{"formula": "Pt3O8", "sg": "R-3, #148", "case": "under biaxial strain of +2% in the (0001) plane", "xc": "revTPSS", "mean density of states in a window of roughly ±0.4 eV centred on EF [states/eV per atom]": 0.656}